At the harmonic transition-state theory on rev-vdW-DF2 level, the reaction Mo(C6H6)2* → Mo(cyclo[CCHCHCHCHCH])(C6H6)* + H* on Mo(110) precovered with 4.6 O per nm² (1.75 nm² surface supercell) (remark: this method missed its lab check on clean surfaces' barriers; any barrier to entering the layer is left out; may be too fast, as any rise to the separated fragments isn't counted) shows a decadic logarithm of the reactive sticking coefficient at 300 °C in the absence of blocking by the layer of 0.0.